DFT results

Formula  Symmetry  Case  Functional  Remark  Result
a-SiO₂ (4.1 Si-CH₃/nm²)  -  O atom (in a molecule with no bond to the surface; bonded to C and Si; one of 4 alike) of intact adsorbed Si(OEt)4, coverage 0.69 per nm²  PBEsol ΔSCF on r²SCAN+rVV10 geometries  its lab check passed, but had no case like this; one small patch, and a learned potential made the glass  O 1s binding energy (referenced to the vacuum level of the adsorbate-free surface, calibrated to one measured line) 536.81 eV; ΔBE(O 1s) vs. the substrate peak -0.49 eV
PH₃ on a fluorinated β-Ga₂O₃(010) slab with 2.9 terminal and 8.7 bridging F per square nanometre  -  coverage 0.73 per nm², intact  RPBE-D3//r²SCAN+rVV10  not checked against measurements; the surface is metastable, as it has a lower form; a bond of the surface opens  adsorption energy (negative if bound) -1.17 eV
amorphous multicomponent oxide with In, Ga and Zn cations in a mole ratio of 2:1:1  -  Zn atom (bonded to 5 O; to 4 O without the defect; 3.40 Å from the defect) at an O vacancy (charge +2; the missing O was bonded to 2 In and 1 Zn; nearest metals In at 2.2 Å, Zn at 2.4 Å, In at 2.4 Å, In at 3.1 Å and Zn at 3.2 Å)  HSE06 on r²SCAN geometries  such values missed their lab check; a learned potential made the glass  ⁶⁷Zn quadrupole coupling constant (C_Q) -25.0 MHz
ZnO (wurtzite)  -  stress-free, uniform polarization reversal through the layered hexagonal structure  DFT (r2SCAN)  not checked against measurements  ferroelectric switching energy barrier 118.8 meV per formula unit
zinc blende Al0.67Sc0.33N with Ti on 6.25% of the cation sites and compensating vacancies on 2.08% of the cation sites  -  stress-free, one quasi-random Al28Sc16Ti3N48 cell  r²SCAN+rVV10  -  mean net Bader charge of Al 2.48 e; mean net Bader charge of Sc 1.87 e; mean net Bader charge of Ti 2.00 e; mean net Bader charge of N -2.19 e
interstitial O in amorphous In-Ga-Zn-O with an In:Ga:Zn atomic ratio of 3:1:2  -  at a site where it rests at charge 0 as a peroxide ion, with O bonded to Ga at 1.86 Å, In at 2.27 Å, and O bonded to Zn at 2.02 Å, In at 2.32 Å, Fermi level at the conduction band minimum, against ½O2  HISS  a learned potential made the glass; not checked against measurements, and a related check on crystals missed; a single hole may be bound too weakly; one site in one model  E^f (q = -1) 0.27 eV
molybdenum substituting for tungsten next to one hydrogen adatom in free-standing monolayer 2H-WS₂  -  -  dielectric-dependent range-separated hybrid r²SCAN  -  thermodynamically stable charge state with the Fermi level at mid-gap 0.00 e; q_max (stable charge states) 1 e; stable charge state, min. -1 e
CoSi₂  Fm3̄m, no. 225  fluorite-type structure, in compression along [111], other stresses relaxed  DFT (PBEsol)  past the first instability in r2SCAN  compressive true stress σ_true at 8% compressive strain 24.5 GPa; compressive true stress σ_true at 10% compressive strain 31.9 GPa; compressive true stress σ_true at 12% compressive strain 39.5 GPa; compressive true stress σ_true at 14% compressive strain 48.8 GPa; compressive true stress σ_true at 16% compressive strain 55.7 GPa; compressive true stress σ_true at 18% compressive strain 57.8 GPa
the reaction cyclo[C(CH2CH3)CH2CHCHCHCH]* → PhEt* + H* on Ru(10-15)  -  PhEt: ethylbenzene  r²SCAN+rVV10//rev-vdW-DF2  not checked against measurements  ΔE of reaction with adsorbates at infinite separation -0.59 eV
dissociation of adsorbed CCN into adsorbed C2 and N on the Al/Ir-terminated IrAl(110) surface  -  -  RPBE//rev-vdW-DF2  not checked against measurements  ΔE of reaction with adsorbates at infinite separation 0.38 eV
amorphous Al₂O₃ with 7.2 OH/nm²  -  reaction Mo(CO)6 → Mo(CO)5* + CO at a full inhibitor layer of 1,3-dimethylimidazol-2-ylidene (bound by IMe → IMe*; 0.9 per nm²), 1.11 nm² cell  ωB97M-V//r²SCAN+rVV10  not checked against measurements; one patch of a glass that a learned potential made; the slab has a lower form  energy of the transition state with respect to the separated reactants 0.22 eV; activation barrier from the adsorbed state 1.12 eV; reaction energy with the products still adsorbed, referenced to the separated reactants -0.45 eV; energy of the separated products relative to the separated reactants -0.23 eV
Hf3Ni7  P-1  r2SCAN structure, axes a < b < c  r²SCAN + SOC + Boltzmann transport with a constant mean free path  the same calculation in r2SCAN missed its lab check  low-field ordinary Hall constant at 295 K, averaged over field directions (positive if hole-like) 1.68 ×10⁻¹⁰ m³/C
Sn(NMe2)4 adsorbed on Si(100)-(2×1), with one OH and one H on each dimer, and every OH on the same side of the row  -  coverage 0.85 per nm², reacted: split into SnC6H19N3 (with H from the surface, on Si) and C2H6N (on Si), 1 Sn-N bond opened  HSE06-D3//r²SCAN+rVV10  not checked against measurements; other products may be lower  reactive adsorption energy relative to the gas-phase molecule (negative = exothermic) -1.55 eV
Ga-doped m-Hf₀.₅Zr₀.₅O₂ (P21/c), 18.8 cat% Ga, with 4.69% compensating O vacancies  -  stress-free, one quasi-random Hf13Zr13Ga6O61 cell  DFT (LDA)  not checked against measurements; the cell is held, and may deform if free  average high-frequency dielectric constant ε∞ 4.92
gas-phase dissociation AgCl(CNMe)⁺ → AgCl⁺ + CNMe  -  CNMe: methyl isocyanide  ωB97M-V//ωB97X-D3(BJ)  not checked against measurements  fragmentation energy at 0 K 2.30 eV
near-interface dangling-bond defect on a C atom bonded to three Si atoms, in SiO₂ on the polar (0001)/(000-1) surfaces of 4H-SiC  -  0.8 Å into the 4H-SiC from interface 2, the C face, (000-1), of 4H-SiC against SiO2, total charge 0, reaction: C• + H2O → C-OH + H  hybrid DFT (HSE06)  one path at one site in one model; the released atom ends up bonded, not free; an end point may not be fully relaxed; the path dips below its start; not checked against measurements  forward energy barrier 2.97 eV; energy of the final state relative to the initial state 2.10 eV
monoclinic HfO₂  -  O-site P (PO), charge 0, spin 1/2, on the O site with 3 Hf at a mean 2.08 Å, about C1 symmetry, nucleus: O with 4 Hf at 2.14 to 2.31 Å, 2.98 Å from the atom with the most spin  hybrid DFT (HSE06)  this charge is never the stable one  atomic p spin population ρp (PAW sphere) 0.016 electrons
Cu(100) + 1.0 H nm⁻² (terrace)  -  etch step *Cu + *H → CuH(g) (the Cu is an adatom, and takes H from the terrace), 1.01 nm² cell  RPBE//r²SCAN+rVV10  not checked against measurements  reaction energy to the separated products 2.02 eV; energy of reaction to the adsorbed products, desorption energy not included 0.17 eV; product desorption energy 1.85 eV
gas-phase dissociative ionization e⁻ + Al(C5Me5) → Al + C5Me5⁺ + 2 e⁻  -  -  r²SCAN-D4//ωB97X-D3(BJ)  not checked against measurements  thermochemical threshold at 0 K 10.26 eV
gas-phase reaction Mg(iPr-fmd)2 → Mg(iPr-fmd) + iPr-fmd  -  iPr-fmd: N,N'-diisopropylformamidinato  a collision-limit estimate on ωB97M-V//PBE0-D3(BJ)  not checked against measurements  upper limit of log10 k∞ (k∞ in s⁻¹) at 200 °C -28.8; upper limit of log10 k∞ (k∞ in s⁻¹) at 300 °C -20.0; upper limit of log10 k∞ (k∞ in s⁻¹) at 400 °C -13.8
amorphous InGaZnO4  -  In atom (with a share of the trapped electrons; neighbours O at 2.07, 2.17 and 2.19 Å; nearest metal Ga at 2.66 Å; 1.62 Å from the defect) at an O vacancy (charge 0; the missing O was bonded to 1 In, 1 Ga and 1 Zn; nearest metals In at 1.6 Å, Ga at 1.7 Å, Zn at 2.2 Å, Zn at 3.0 Å and Ga at 3.6 Å)  HSE06 on r²SCAN geometries  such values missed their lab check, which had only other elements; a learned potential made the glass  ¹¹⁵In C_Q 321 MHz; EFG asymmetry parameter η 0.59
hydrogenated amorphous SiCN with 39 atomic percent hydrogen (simulated as Si₃₆N₂₂C₂₈H₅₄)  -  reaction Si-H + NH3 → Si-NH2 + H2 of one molecule with one Si-H bond, at one 1.49 Å bond picked for a low product, with the attacked Si bonded to 1 H, 2 N and 1 C, and the leaving H to 1 Si, with the molecule beside it, before it reacts  r²SCAN+rVV10  the glass is a bond-switching model  net Bader charge of the silicon atom under attack 2.91 e; atoms-in-molecules (AIM) net charge of the leaving hydrogen -0.68 e; partial charge (Bader) on the molecule's N -1.22 e; Bader charge on the transferred H atom 0.39 e
interstitial O in amorphous In-Ga-Zn oxide (In:Ga:Zn = 10:1:1)  -  at a site where it rests at charge 0 as a peroxide ion, with O bonded to In at 2.09 Å, In at 2.24 Å, and O bonded to Zn at 2.06 Å, In at 2.14 Å  HSE06 (relaxed in HSE06)  a learned potential made the glass; not checked against measurements, and a related check on crystals missed; one site in one model  (0/2-) defect level above the top of the valence band 1.39 eV
Sn_1 on clean GaN(101̄0)  -  unreacted with the surface  DFT (PBEsol)  the same calculation in r2SCAN+rVV10 missed its lab check; the program warned about an electronic state  single-atom adsorption strength relative to the gas-phase atom (higher = more strongly bound) 2.86 eV